Simulation summary

## VOF3 [No. 30], +0.75% (100) biaxial strain
PBE+D3(BJ) results
lattice constant a: 4.875 Å
lattice constant b: 4.961 Å
lattice constant c: 11.58 Å
density: 2.939 g/cm³
mean distance to the nearest neighbour: 1.777 Å
shortest distance from F to its first shell of neighbours: 1.721 Å
experiment: unstrained VOF3 (phase not stated): density 2.459 g/cm³ (293 K, pycnometry)

## WGeSi [Cmcm]
LDA results
lattice constant a: 4.587 Å
lattice constant b: 7.965 Å
lattice constant c: 4.583 Å
density: 11.29 g/cm³
mean distance to the nearest neighbour: 2.617 Å